Simulation summary

rock-salt LaSe (Fm-3m); r²SCAN; Poisson's ratio (Hill average): 0.294; longitudinal speed of sound in a polycrystal: 4.342 km/s; transverse speed of sound in a polycrystal: 2.345 km/s; elastic Debye temperature: 255.3 K [experiment: Debye temperature = 231 K (NaCl type, calorimetric, from specific heat at helium temperatures)]
Zn6S5Se (P3m1); OFR2; energy of formation: -0.9 eV per atom
Cs2KRbAu4Se4 (Imm2); HSE06; theoretical smallest direct gap: 2.887 eV
LaZrCo2Si2 (P-3m1), -2% biaxial strain in the (0001) plane; PBEsol; density of states within about 0.2 eV of the Fermi level: 0.874 states/eV per atom; energy relative to the unstrained cell: 10.00 meV/atom; mean in-plane stress, positive in tension: -4.173 GPa